Calculated properties

- AlIn5N6 (R3), neutral In vacancy (V_{In}) (site 1 of 3), vs. pure elements, 24 atoms/cell: PBE (remark: doubtful: it includes the strain energy of another functional's geometry) formation energy E_f 5.7 eV
- C5Ti8 (R-3m), neutral interstitial B (B_{i}), 26-atom host supercell, Ti-rich regime: PET-MAD-S 1.6 (machine-learned potential) formation energy E_f -0.6 eV
- AlGaP2 (P4/mmm), neutral Al-on-P antisite (next to 4 Al and 2 Ga), 32-atom cell, from the pure elements: PBEsol formation energy E_f 1.3 eV
- Nb2CAs MAX phase (P63/mmc), neutral As interstitial, 32-atom cell, from the pure elements: PBEsol formation energy E_f 6.1 eV
- AlB2-type hafnium diboride (P6/mmm), neutral B vacancy (V_{B}), 24-atom host supercell, Hf-rich regime: r2SCAN formation energy E_f 2.1 eV
- magnesium metagermanate (MgGeO3) (C2/m), neutral O vacancy (V_{O}) (site 3 of 3), vs. pure elements, 30 atoms/cell: PBE+D3 (remark: doubtful: it includes the strain energy of another functional's geometry) formation energy E_f 3.4 eV
- CdN2Zr (R-3m), neutral interstitial Cu (Cu_{i}), vs. pure elements, 28 atoms/cell: PBE (remark: doubtful: it includes the strain energy of another functional's geometry) formation energy E_f 3.9 eV
- tetragonal germanium(IV) oxide, neutral O self-interstitial (O_{i}), 48-atom host supercell, Ge-rich regime: r2SCAN+D3(BJ) formation energy E_f 6.9 eV
- NbS2, neutral S vacancy in a sheet, 36-atom cell, S-rich: r2SCAN+SOC (remark: doubtful: it includes the strain energy of another functional's geometry) formation energy E_f 1.7 eV
- ordered Sn0.75Ge0.25O2 (Cmmm), neutral Sn vacancy (V_{Sn}) (site 1 of 2), vs. pure elements, 24 atoms/cell: PBEsol formation energy E_f 11.7 eV
- omega-phase titanium, neutral lattice vacancy (V_{Ti}) (14-fold site), vs. pure elements, 36 atoms/cell: GFN1-xTB (tight binding) formation energy E_f 0.8 eV
- dhcp aluminium, neutral lattice vacancy (V_{Al}) (site 2 of 2), vs. pure elements, 36 atoms/cell: MEAM (force field) formation energy E_f 0.7 eV
- BrCl5Cs6 (Cmmm), neutral Cl vacancy (V_{Cl}) (site 1 of 3), vs. pure elements, 24 atoms/cell: PBEsol formation energy E_f 4.4 eV
- ordered Sc0.25Al0.75N (Pm-3m), neutral N vacancy (V_{N}) (next to 4 Al and 2 Sc), vs. pure elements, 32 atoms/cell: SevenNet-l3i5 (machine-learned potential) formation energy E_f 4.5 eV
- Ir3Pa (P4/mmm), neutral Pa-on-Ir antisite defect (Pa_{Ir}) (site 2 of 2), Ir-rich chemical potentials, 32 atoms per supercell, biaxial ε_∥ = +2.4% in (001): MACE-MPA-0 (machine-learned potential) formation energy E_f 5.2 eV
- C4Si2Ta3Ti3 (P3m1), neutral C vacancy (V_{C}) (site 3 of 4), vs. pure elements, 48 atoms/cell: r2SCAN (remark: doubtful: it includes the strain energy of another functional's geometry) formation energy E_f 2.3 eV
- hexagonal cadmium(II) telluride, neutral Cd self-interstitial (Cd_{i}), 36-atom host supercell, Cd-rich regime: r2SCAN formation energy E_f 1.6 eV
- HfZrTi2O8 (Pmm2), neutral O interstitial, 48-atom cell, from the pure elements: RPBE (remark: doubtful: it includes the strain energy of another functional's geometry) formation energy E_f 1.1 eV
- Co7Ge6Ti4 (Im-3m), neutral Ti vacancy (V_{Ti}), vs. pure elements, 34 atoms/cell: MS2 (remark: doubtful: it includes the strain energy of another functional's geometry) formation energy E_f 2.7 eV
- ordered AlP0.5As0.5 (P3m1), neutral Al vacancy (V_{Al}) (next to 1 As and 3 P), vs. pure elements, 36 atoms/cell: PET-OMat-S (machine-learned potential) formation energy E_f 4.9 eV
- ordered Zr0.5Ti0.5O2 (I-4m2), neutral Ti-on-Zr antisite defect (Ti_{Zr}), vs. pure elements, 30 atoms/cell: MACE-MPA-0 (machine-learned potential) formation energy E_f 0.8 eV
- BiLi6Sb (R-3m), neutral Li vacancy (V_{Li}) (next to 1 Bi, 10 Li and 3 Sb), -0.5% biaxial strain in the (0001) plane (cubic {111}), 32-atom supercell, referenced to the pure elements: PET-OMat-S (machine-learned potential) formation energy E_f 0.8 eV
- InO8Si2Ta (I-4m2), neutral O vacancy (V_{O}) (2-fold site), vs. pure elements, 36 atoms/cell: BLYP (remark: doubtful: it includes the strain energy of another functional's geometry) formation energy E_f 5.4 eV
- Ga3AlO6 (Cm), neutral Ga-on-Al antisite, 40-atom cell, from the pure elements: BLYP+D3 (remark: doubtful: it includes the strain energy of another functional's geometry) formation energy E_f 3.8 eV